compound; case; functional; remark; initial-state Zn 1s binding-energy shift (relative to its element's mean in the defect-free film) [eV]; initial-state Zn 1s binding-energy shift (relative to the same atom without the defect) [eV]
In-Ga-Zn oxide (amorphous, 3:1:2 metal atomic ratio); "Zn atom (neighbours O at 2.01, 2.08, 2.11, 2.13, 2.18 and 2.43 Å; nearest metal Ga at 2.77 Å; 3.75 Å from the defect) at an O vacancy (charge +2; the missing O was bonded to 3 In; nearest metals In at 2.5 Å, In at 2.6 Å, In at 3.0 Å, Zn at 3.2 Å and Zn at 3.4 Å)"; r²SCAN; "not checked against measurements; a learned potential made the glass; without the cell's charged background, about 0.2 eV higher per unit of positive charge; with the core hole its sign may differ"; -0.23; -0.30
a-GaZnO (Ga:Zn = 1:5); "Zn atom (bonded to 3 O; to 4 O without the defect; 1.90 Å from the defect) at an O vacancy (charge 0; the missing O was bonded to 4 Zn; nearest metals Zn at 1.5 Å, Zn at 1.8 Å, Zn at 1.9 Å, Zn at 2.5 Å and Zn at 3.3 Å)"; r²SCAN; "not checked against measurements; a learned potential made the glass; with the core hole its sign may differ"; 0.96; 0.74
In-Ga-Zn oxide (amorphous, 1:4:1 metal atomic ratio); "Zn atom (bonded to 4 O; 2.98 Å from the defect) at interstitial H (charge -1; as a hydroxyl; nearest metals Ga at 2.4 Å, Zn at 2.5 Å, Ga at 2.8 Å, In at 2.8 Å and Zn at 3.0 Å)"; r²SCAN; "not checked against measurements; a learned potential made the glass; metals trap two of the electrons, and in HSE06 such forms are almost never as stable as charge +1; without the cell's charged background, about 0.2 eV higher per unit of positive charge; with the core hole its sign may differ"; -0.05; 0.11
In-Ga-Zn oxide (amorphous, 1:2:1 metal atomic ratio); "Zn atom (bonded to 4 O; 3.02 Å from the defect) at interstitial H (charge -1; as a hydroxyl; nearest metals In at 2.5 Å, Zn at 2.6 Å, In at 2.7 Å, In at 2.7 Å and Zn at 2.8 Å)"; r²SCAN; "not checked against measurements; a learned potential made the glass; it may ionize in a larger cell; metals trap two of the electrons, and in HSE06 such forms are almost never as stable as charge +1; includes a lasting rearrangement of the glass; without the cell's charged background, about 0.2 eV higher per unit of positive charge; with the core hole its sign may differ"; -0.16; -0.09
a-InZnO (In:Zn = 1:1); "Zn atom (bonded to 5 O; 2.68 Å from the defect) at an O vacancy (charge +2; the missing O was bonded to 2 In and 2 Zn; nearest metals In at 2.4 Å, In at 2.7 Å, Zn at 2.7 Å, Zn at 2.7 Å and Zn at 2.7 Å)"; r²SCAN; "not checked against measurements; a learned potential made the glass; without the cell's charged background, about 0.2 eV higher per unit of positive charge; with the core hole its sign may differ"; 0.00; 0.08
a-InZnO (In:Zn = 1:2); "Zn atom (bonded to 4 O; 3.77 Å from the defect) at interstitial H (charge +1; as a hydroxyl; nearest metals Zn at 2.3 Å, Zn at 2.4 Å, In at 2.5 Å, Zn at 2.5 Å and Zn at 2.6 Å)"; r²SCAN; "not checked against measurements; a learned potential made the glass; without the cell's charged background, about 0.2 eV higher per unit of positive charge; with the core hole its sign may differ"; 0.32; 0.19
a-InZnO (In:Zn = 1:3); "Zn atom (bonded to 4 O; 2.32 Å from the defect) at interstitial H (charge +1; as a hydroxyl; nearest metals Zn at 2.3 Å, Zn at 2.4 Å, In at 2.6 Å, In at 2.8 Å and In at 2.9 Å)"; r²SCAN; "not checked against measurements; a learned potential made the glass; without the cell's charged background, about 0.2 eV higher per unit of positive charge; with the core hole its sign may differ"; -0.18; 0.29
In-Ga-Zn oxide (amorphous, 3:2:1 metal atomic ratio); "Zn atom (bonded to 5 O; 2.90 Å from the defect) at an O vacancy holding one H (charge -1; as H on metal; the missing O was bonded to 2 In, 1 Ga and 1 Zn; nearest metals Ga at 1.6 Å, In at 2.1 Å, In at 2.2 Å, Zn at 2.9 Å and Zn at 3.0 Å)"; r²SCAN; "not checked against measurements; a learned potential made the glass; it may ionize in a larger cell; metals trap two of the electrons, and in HSE06 such forms are almost never as stable as charge +1; without the cell's charged background, about 0.2 eV higher per unit of positive charge; with the core hole its sign may differ"; -0.19; -0.20